First-principles data

MS0 predicts that rhombohedral GaBiTe₂ in R-3m has an onset of strong absorption (10 per μm) of 0.523 eV, a reflectance at 589 nm of 76.68 %, a refractive index at 589 nm of 3.283, an extinction coefficient at 589 nm of 6.162, a refractive index at 193 nm of 1.880 and an extinction coefficient at 193 nm of 1.625.